DFT results

The neutral Vac_{Te} defect (site 4 of 6) in Mg2Cd5HgTe8 in Cm (32-atom supercell) was studied in HSE06, where its computed maximum gap around the Fermi energy equals 1.355 eV and its computed energy gap between occupied and unoccupied states equals 1.355 eV.
In experiments on MgTiO3 (R-3), a = 5.056, c = 13.902 Å (geikielite, powder, 298 K, average of database entries). Within r2SCAN, geikielite (MgTiO3) is found to have a cell parameter a of 5.054 Å and a length of lattice vector c of 13.88 Å.